Simulation summary

| Compound | Symmetry | System | Functional | Remark | Density of states within about 0.2 eV of the Fermi energy [states/eV per atom] |
|---|---|---|---|---|---|
| (110)-oriented YScRhPt surface | #99 | 4.7 Å film | EV93 | doubtful | 0.728 |